Simulation summary

* MgZrTc4 (P63mc): r2SCAN formation energy -0.17 eV atom⁻¹
* Pr2MgNiO6 (#186): r2SCAN formation energy -2.69 eV atom⁻¹
* Sr2Ga2O5 (#61): HSE06 formation energy -2.44 eV atom⁻¹
* Pr4Cu4O11 (#10): r2SCAN+U formation energy -2.27 eV atom⁻¹
* Ga6ON5 (P3m1): PBEsol formation energy -0.64 eV atom⁻¹
* SnBiSb2 (R3m): r2SCAN+rVV10 formation energy 0.01 eV atom⁻¹
* Ti4SiC3 (#166): r2SCAN formation energy -0.94 eV atom⁻¹
* CsTl3Sn4S6 (#4): r2SCAN+rVV10 formation energy -0.60 eV atom⁻¹
* Sn2TeSe (#4): r2SCAN+rVV10 formation energy -0.36 eV atom⁻¹
* Cu(BF4)F (#62): r2SCAN+U+rVV10 formation energy -2.55 eV atom⁻¹
* Sr2InIrO6 (#12): r2SCAN formation energy -2.07 eV atom⁻¹
* Sc2InS4 (Fd-3m): r2SCAN formation energy -1.72 eV atom⁻¹
* Zn2GeAs5 (#121): r2SCAN formation energy -0.09 eV atom⁻¹
* Fe2Zn (#63): r2SCAN formation energy 0.04 eV atom⁻¹
* Mg2InGa4 (#139): r2SCAN formation energy -0.12 eV atom⁻¹
* NaPbZrVO6 (#160): r2SCAN formation energy -2.52 eV atom⁻¹